[r²SCAN+D3(BJ)] Pd5Ag (P4/mmm, No. 123), neutral palladium vacancy (site 2 of 3), periodic cell with 54 atoms: electronic DOS in a window of about ±0.4 eV centered on the Fermi energy = 1.379 states/eV per atom
[PBEsol] Fr3Y2LuS6 (C2/m, No. 12): E_form = -1.84 eV atom⁻¹
[HSE06] Heusler HfNi2Al (Fm-3m), (110) surface, 6.4 Å film: work function = 3.92 eV
[PBEsol] Ba3RaF8 (Pm-3m, No. 221): hole effective mass (harmonic mean over directions) = 2.854 m_e, Hill-averaged shear modulus GH = 25.00 GPa, VRH Young's modulus = 65.88 GPa, highest zone-center phonon frequency of the computed cell = 316.9 cm^-1, energy of mixing ΔE_mix (reference states: RaF2 and BaF2, both in space group Fm-3m) = 2.431 meV atom⁻¹, Poisson's ratio (Voigt–Reuss–Hill average) = 0.318
[HSE06] Pd8Cd5Au3Bi2 (Cm, No. 8): computed band gap = 0.00 eV
[HSE06] wolframite-type gallium tantalate (P2/c, No. 13): mean atomic volume = 10.6 A^3/atom
[PBEsol] CaO3 (Aea2): mean atomic volume = 12.0 A^3/atom
[r²SCAN+SOC] VCrFe2 (F-43m, No. 216) (remark: doubtful): magnetic moment per atom = 0.73 μB/atom
[optB88-vdW] TaW4Ir5 (110) (P4/mmm, No. 123), 7.8 Å slab: electronic DOS in a window of about ±0.2 eV centered on the Fermi energy = 0.989 states/eV per atom
[r²SCAN] SmTiGe (I4/mmm, No. 139) (remark: doubtful: the cell isn't fully relaxed): electronic DOS in a window of about ±0.2 eV centered on the Fermi energy = 1.755 states/eV per atom, spin polarization around the Fermi energy = 85.05 %, largest single-site spin moment (m_max) = 5.630 μ_B
[HSE06] ScSiGeTaO8 (I-4m2), Nb substituting for Ta, 1 in 4: computed largest spacing between adjacent energy levels near the Fermi level = 4.796 eV, computed HOMO-LUMO gap = 4.796 eV
[r²SCAN] YTe2 (100) (P4/nmm, No. 129), 6.6 Å slab: electronic DOS in a window of about ±0.2 eV centered on the Fermi energy = 0.759 states/eV per atom